Computed values

A Te_As center (site 2 of 5) in In2Ga2BAs5 (Cm, no. 8) (1-in-15 replacement) was studied in r2SCAN, where its computed widest gap near the Fermi level equals 0.430 eV and its computed gap between filled and empty levels equals 0.000 eV. Within HSE06, CaMg2AsBi (P3m1, no. 156) is found to have a computed widest gap near the Fermi level of 1.150 eV and a computed gap between filled and empty levels of 1.150 eV.